GW (G0W0@HSE06) predicts that rhombohedral KInCl3 (space group R3) (-1% (0001) biaxial strain) has a computed lowest direct bandgap of 4.899 eV.
AM05 predicts that rhombohedral CuAl4InO8 (space group R3m) (with the lattice vectors of CuAl4GaO8) has a computed lowest direct bandgap of 0.615 eV.
r2SCAN gives Rb2AsF5 (space group I4mm) (on the lattice of Cs2AsF5) a computed lowest direct bandgap of 5.426 eV.
HSE06 gives trigonal LaAgCdSb2 (space group P3m1) (sheared by +3% between the [11-20] and [1-100] axes) a computed lowest direct bandgap of 0.928 eV, an energy relative to the unstrained structure of 2.678 meV atom⁻¹ and a τ_shear of 0.996 GPa.
HSE06 predicts that BaCN2 (space group R-3m) (-1% biaxial strain in the (0001) plane) has a computed lowest direct bandgap of 5.021 eV, an energy relative to the unstrained structure of 1.103 meV atom⁻¹ and an average in-plane normal stress (+ tensile, − compressive) of -0.748 GPa.
PBEsol predicts that LiYPdGe (space group F-43m) has a computed lowest direct bandgap of 1.002 eV.
HSEsol gives NaKO (space group R3m) a computed lowest direct bandgap of 2.902 eV.
revTPSS predicts that Al5Sb3As2 (space group Cm) has a computed lowest direct bandgap of 1.428 eV.
r2SCAN gives orthorhombic Ag2NaLiZn2Se4 (space group C222) (with the lattice vectors of K2NaLiZn2Se4) a computed lowest direct bandgap of 0.684 eV.
HSE06 gives cubic LiTaIrIn (space group F-43m) a computed lowest direct bandgap of 1.972 eV.
PBEsol gives rhombohedral Sc2CS (space group R3m) (remark: doubtful: the gap is so narrow that the bands may be crossed or inverted) a computed lowest direct bandgap of 0.434 eV.
PBE0-1/3+SOC predicts that monoclinic CdZn3W4O16 (space group P2) has a computed lowest direct bandgap of 5.989 eV.